Computed values

crystal & symmetry & functional & result \\
\hline
S₄TeTl₂ & P2₁/c & r2SCAN+rVV10 & lowest hole effective mass in any crystal direction 0.74 mₑ; highest hole effective mass in any crystal direction 3.90 mₑ; depth of the highest opposite-spin valence state below the valence band maximum 0.00 eV; energy separation between the highest and second-highest valence bands at the VBM k-point 0.08 eV \\
HgMgSe₂ & P4̄m2 & r2SCAN+rVV10 & lowest hole effective mass in any crystal direction 0.77 mₑ; highest hole effective mass in any crystal direction 1.08 mₑ; depth of the highest opposite-spin valence state below the valence band maximum 0.00 eV; energy separation between the highest and second-highest valence bands at the VBM k-point 0.00 eV \\
perovskite CrInO₃ & - & r2SCAN+U+rVV10 & lowest hole effective mass in any crystal direction 2.75 mₑ; highest hole effective mass in any crystal direction 5.34 mₑ; depth of the highest opposite-spin valence state below the valence band maximum 0.00 eV; energy separation between the highest and second-highest valence bands at the VBM k-point 0.13 eV \\
CeN₂Sr & R3̄m & r2SCAN+rVV10 & lowest hole effective mass in any crystal direction 0.99 mₑ; highest hole effective mass in any crystal direction 1.26 mₑ; depth of the highest opposite-spin valence state below the valence band maximum 0.00 eV; energy separation between the highest and second-highest valence bands at the VBM k-point 0.06 eV \\
GeLiSbSe₃ & P3m1 & r2SCAN+rVV10 & lowest hole effective mass in any crystal direction 0.59 mₑ; highest hole effective mass in any crystal direction 0.60 mₑ; depth of the highest opposite-spin valence state below the valence band maximum 0.00 eV; energy separation between the highest and second-highest valence bands at the VBM k-point 1.59 eV \\
CdCsLaS₃ & Cmcm & r2SCAN+rVV10 & lowest hole effective mass in any crystal direction 1.77 mₑ; highest hole effective mass in any crystal direction 8.47 mₑ; depth of the highest opposite-spin valence state below the valence band maximum 0.00 eV; energy separation between the highest and second-highest valence bands at the VBM k-point 0.07 eV \\
Ge3N4 & P31c & r2SCAN+rVV10 & lowest hole effective mass in any crystal direction 0.50 mₑ; highest hole effective mass in any crystal direction 45.79 mₑ; depth of the highest opposite-spin valence state below the valence band maximum 0.00 eV; energy separation between the highest and second-highest valence bands at the VBM k-point 0.54 eV \\
Ba3Zr2O7 & I4/mmm & a calculation of effective masses (r2SCAN on HSE06's structure, without spin-orbit coupling) & lowest hole effective mass in any crystal direction 2.66 mₑ; highest hole effective mass in any crystal direction 4.67 mₑ; density of states effective mass of holes m_dh 7.95 mₑ; energy separation between the highest and second-highest valence bands at the VBM k-point 0.19 eV; minimum energy spacing between the highest and second-highest valence bands near the band edge 0.00 eV; depth of the highest opposite-spin valence state below the valence band maximum 0.00 eV \\